DFT results

According to PBEsol, the (10-10) surface of Pt5Al [P-62m] (4.1 Å film) has a surface energy γ of 2.3 J/m^2.